DFT results

Within r2SCAN, SrWON2 [#29] is found to have an average net Bader charge per Sr atom of 1.59 e, an average net Bader charge per W atom of 2.67 e, an average net Bader charge per O atom of -1.32 e and an average net Bader charge per N atom of -1.47 e.